Calculated properties

compound  symmetry  case  functional  remark  result
clean Cu(111)  -  reaction AlMe2(OiPr) → C5H12AlO* + H* (by C-H scission; AlMe2(OiPr) = isopropoxodimethylaluminium) at a full inhibitor layer of acetic acid (bound by AcOH → C2H3O2* + ½ H2; 6.7 per nm²), cell footprint 1.48 nm²  r2SCAN+rVV10  the inhibitors move aside, over an unknown barrier  qB(reacting C, TS) from Bader charge analysis -0.94 e; qB(reacting H, TS) from Bader charge analysis -0.07 e
SiCl4 adsorbed at the bare (110) facet of InAs  -  molecular adsorption, coverage 0.64 nm⁻²  rev-vdW-DF2//r2SCAN+rVV10  the same calculation in r2SCAN+rVV10 missed its lab check; at best metastable, as a reacted form is lower in r2SCAN+rVV10  adsorption energy (negative if bound) -0.39 eV
La3Pd4Ge4  Immm  r2SCAN structure, axes a < b < c  DFT-HSE06  -  specific Sharvin conductance, (111) plane 0.480 ×10¹⁵ S/m²
gaseous OsO  -  -  ωB97M-V//PBE0-D3(BJ)  spin-orbit coupling is treated only roughly; a ground state's spin is unsure  ground-state multiplicity 5
loss of one H atom from adsorbed CH3OH to the surface, forming CH2OH* and H*, on Si-terminated TiSi2 (C54) (111)  -  -  RPBE//rev-vdW-DF2  not checked against measurements  reaction energy with each species adsorbed separately 0.31 eV
pair of neutral Li and Re atoms in vacuum  -  lowest state found, E(AB) − E(A) − E(B)  scalar-relativistic Hartree-Fock  not checked against measurements  interaction energy ΔE_int at 0.4 Å 707.9 eV; interaction energy ΔE_int at 0.45 Å 508.7 eV; interaction energy ΔE_int at 0.5 Å 372.5 eV; interaction energy ΔE_int at 0.6 Å 211.0 eV
amorphous In-Ga oxide (In:Ga = 1:1)  -  H atom (neighbours In at 1.83 Å (which has 5 O); nearest O at 2.53 and 2.68 Å) at interstitial H (charge -1; as H on metal; nearest metals In at 1.8 Å, Ga at 2.3 Å, Ga at 2.9 Å, In at 3.0 Å and Ga at 3.2 Å)  DFT-r2SCAN  such values missed their lab check, which had only other elements; a learned potential made the glass; usually not the lowest form at this charge  C_Q (e²qQ/h) of ²H 0.042 MHz; EFG asymmetry parameter η 0.17
β-Ga2O3  C2/m, no. 12  chromium incorporated on the gallium sublattice, Ga site, CN = 6 (O), d_avg = 2.00 Å, M = 1 μB (q = +2), 2 μB (q = +1), metastable at q = +2  DD-r2SCAN  may be a broken-symmetry spin state; the carrier changes its orbital on the way; such barriers missed their lab check, and real ones can be far lower  Marcus-theory energy barrier to electron capture, initial charge +2 2.34 eV
aqueous cleavage of the Si-O bond of C6H18O3Si3 (SMILES C[Si]1(C)O[Si](C)(C)[O:2][Si:1](C)(C)O1, between its mapped atoms) by water  -  3 additional explicit water molecules, pure water, direct pathway without an adduct  B3LYP-D4/C-PCM  this method missed its lab check  increase in Gibbs energy at 25 °C across the pair of points setting the barrier in ωB97M-V 150.4 kJ mol⁻¹
Hf0.5Zr0.5O2:Zn (Pca2₁, 3.12% cation-site substitution, 1.56% of O sites vacant for charge balance)  -  (001) thin film under -2% biaxial strain, one quasirandom Zr16Hf15ZnO63 supercell  r2SCAN+rVV10  not checked against measurements  one third of the trace of the static dielectric tensor at fixed strain 22.3; out-of-plane static dielectric constant at fixed strain 25.6; average high-frequency dielectric constant ε∞ 4.88; static dielectric tensor component ε11 at fixed strain, with 1 along the long axis a 18.9; static relative permittivity εr along the b axis at constant strain 22.3; static relative permittivity εr along the polar c-axis at constant strain 25.6
(101) face of alpha-cristobalite SiO2 carrying 4.9 hydroxyls per square nanometre as single silanols  -  surface O atom (bonded to Si, and to La of the adsorbate; level with the adsorbate-free surface's top heavy atom) beside the adsorbed product of the step La-O-H* + HfCl4 → La-O-HfCl3* + HCl (earlier: LaCp3 binds at O-H and loses Cp as CpH, then H2O replaces the grafted group's Cp with OH, releasing CpH (twice)), coverage 0.61 × 10¹⁴ cm⁻²  r2SCAN+rVV10  the product may have lower forms  internuclear distance of the oxygen-silicon bond 1.59 Å; surface–adsorbate O–La bond length 2.27 Å
Pt(CH2)(CH3)(cod) adsorbed on Si-terminated PtSi(011) (axes b < a < c)  -  cod: 1,5-cyclooctadiene  rev-vdW-DF2  -  Bader charge on the adsorbate (net) -2.04 e; ΔΦ (after minus before adsorption) at one adsorbate per 1.58 nm² -0.82 eV; highest harmonic wavenumber of the adsorbate 3049 1/cm
SiHBr2(ads) → SiBr2(ads) + H(ads) on the Mo(111) surface  -  -  harmonic transition-state theory on rev-vdW-DF2  this method missed its lab check on barriers; the path may rise further; only an estimate, as no saddle converged; further bonds break past the saddle  log10 of the forward rate constant in s⁻¹ at 200 °C 11.6; log10 of the forward rate constant in s⁻¹ at 300 °C 11.9; log10 of the forward rate constant in s⁻¹ at 400 °C 12.2; log10(k_rev/s⁻¹) at 300 °C, per site at unit coverages 8.1
gas-phase reaction BH2F → BH2 + F  -  -  a collision-limit estimate on r2SCAN-D4//PBE0-D3(BJ)  not checked against measurements  log10 of the upper-bound first-order rate constant (s⁻¹) in the high-pressure limit at 200 °C -59.4; log10 of the upper-bound first-order rate constant (s⁻¹) in the high-pressure limit at 300 °C -46.0; log10 of the upper-bound first-order rate constant (s⁻¹) in the high-pressure limit at 400 °C -36.6
In-Ga-Zn oxide (amorphous, 1:2:1 metal atomic ratio)  -  In atom (neighbours O at 2.10, 2.12, 2.16, 2.19, 2.20 and 2.23 Å; nearest metal Ga at 2.92 Å; 4.33 Å from the defect) at an O vacancy (charge +1; the missing O was bonded to 1 In and 2 Ga; nearest metals In at 1.7 Å, Ga at 2.0 Å, Ga at 2.0 Å, Ga at 3.6 Å and Ga at 3.8 Å)  DFT-r2SCAN  a learned potential made the glass; this form is never the stable one in HSE06  s-like net spin within the atom's PAW radius 0.002 electrons; l = 1 projected spin population in the atom's PAW augmentation sphere -0.001 electrons; d-orbital spin population in the atom's PAW sphere 0.001 electrons
4H-SiC  P63mc  vacancy of Si next to interstitial O, 4H polytype, charge -1, spin 1/2, on the hexagonal site of Si, about Cs symmetry, nucleus: C with 3 Si at 1.82 to 1.84 Å, with the most spin  DFT-HSE06  -  isotropic HFCC for ¹³C 121 MHz; dipolar ¹³C hyperfine coupling constant T (A∥ = a_iso + 2T) 61.6 MHz; integrated spin magnetization in the atom's Voronoi volume 0.677 electrons; spin-up minus spin-down s occupation in the atom's PAW sphere 0.029 electrons; local p-channel spin population (PAW-sphere projection) 0.349 electrons
calcium copper phosphide Ca2Cu6P5  I4/mmm, no. 139  r²SCAN geometry  DFT-PBEsol  -  mean Fermi velocity vF 6.03 ×10⁵ m/s
zinc-blende GeSi  -  tungsten incorporated on the germanium sublattice  DFT-HSE06  -  shortest W–Si separation, defect charge 0 2.43 Å; displacement of W from the lattice site in charge state 0 0.11 Å
adsorption system of HCOOH on hydroxylated Al2O3(0001) (α phase), 15.3 bridging OH nm^-2  -  molecular adsorption, coverage 0.73 nm⁻²  r2SCAN+rVV10  -  Bader charge on the adsorbate (net, positive for electron loss) -0.07 e; vacuum-level change caused by the adsorbate 0.22 eV
the gas-phase dissociation MoFCl3 → MoCl3 + F  -  -  r2SCAN-D4//ωB97X-D3(BJ)  not checked against measurements  0 K bond dissociation energy 4.87 eV
dissociative electron capture by gaseous SnOF to give SnO + F⁻  -  -  PBE0-D3(BJ)//ωB97X-D3(BJ)  not checked against measurements  thermochemical onset at 0 K -0.14 eV
NH2/NH-terminated amorphous Si3N4 (4.3 NH2/nm², 4.3 NH/nm²)  -  C6H6 adsorbed, cell footprint 1.16 nm²  HSE06-D3(BJ)//r2SCAN+rVV10  not checked against measurements; one patch of a glass that a learned potential made; the slab has a lower form  adsorption energy for molecular (undissociated) adsorption, negative if favourable -0.63 eV
In/Nb co-substituted ZrO2 (monoclinic, P21/c) with cation fractions of 12.5% and 12.5%, respectively  -  zero pressure, one Zr24In4Nb4O64 SQS  r2SCAN+rVV10  -  effective CN of In 6.5; average bond length lav of In 2.187 Å; effective CN of Zr 6.7; average bond length lav of Zr 2.140 Å; effective CN of Nb 6.4; average bond length lav of Nb 2.039 Å
monoclinic ZrO2  -  vacancy–chlorine defect pair (V_O–Cl_O), charge -2, spin 1/2, on the O site with 4 Zr at a mean 2.21 Å and the O site with 3 Zr at a mean 2.09 Å, about C1 symmetry, nucleus: Zr with 5 O at 2.13 to 2.45 Å and 1 Cl at 2.41 Å, 3.19 Å from the atom with the most spin  DD-PBE0 on HSE06 geometries  hardly checked against measurements for such a metal; the orbital term is left out, and may be large; the isotropic part lacks core polarization  Zr-91 spin-dipolar hyperfine constant A_dip (A∥ = A_iso + 2A_dip) 5.80 MHz
a 6-atom Pt cluster on graphene  -  unreacted with the surface  rev-vdW-DF2  the same calculation in r2SCAN+rVV10 missed its lab check; the flat form isn't level  energy of the heaped or upright form less the flat-lying form -1.81 eV
CH3CH(CH3)NH2/NiSi(010) (Ni/Si-terminated, axis convention b < a < c)  -  -  rev-vdW-DF2  -  shortest N–Si bond length between adsorbate and surface 1.95 Å; carbon–carbon bond length in the adsorbate 1.52 Å; C-N bond length of the adsorbed species 1.51 Å
wz-Al0.67Sc0.33N alloyed with P at an anion fraction of 2.08%  -  zero pressure, one Al32Sc16PN47 SQS  DFT-r2SCAN  not checked against measurements  unit-cell dimension a 3.283 Å; c-axis lattice parameter 5.020 Å
H at an interstitial site in amorphous Ga-Zn oxide (Ga:Zn = 1:5 at. ratio)  -  150-atom cell, configuration 6  DFT-HSE06  a learned potential made the glass; not checked against measurements; the RPA puts such levels lower in energy; corrected for the glass's own relaxation  charge transition level ε(+1/-1) below the CBM using the lowest-energy site of each charge state (-1 state restricted to the hydride) -0.81 eV; Ec − E(+1/-1), lowest-energy site for each charge state -0.71 eV
adsorbed N2H4 on Ru(10-15)  -  -  rev-vdW-DF2  this method missed its lab check on binding energies  ΔG_ads (harmonic approximation, 200 °C, 10 Pa) -0.78 eV; ΔG_ads (harmonic approximation, 300 °C, 10 Pa) -0.52 eV; ΔG_ads (harmonic approximation, 400 °C, 10 Pa) -0.27 eV
gas-phase dissociation MoEtCl4⁻ → MoCl4 + C2H5⁻  -  -  ωB97M-V//ωB97X-D3(BJ)  not checked against measurements  dissociation energy at 0 K 4.92 eV
gas-phase dissociative electron attachment e⁻ + Hf(OiPr)4 → Hf(OiPr)3 + OiPr⁻  -  -  B2GP-PLYP-D3(BJ)//ωB97X-D3(BJ)  not checked against measurements  thermochemical onset at 0 K 3.52 eV
gas-phase SiHFClI fragmenting into SiHFCl and atomic iodine  -  -  ωB97M-V//ωB97X-D3(BJ)  not checked against measurements  0 K bond dissociation energy 3.23 eV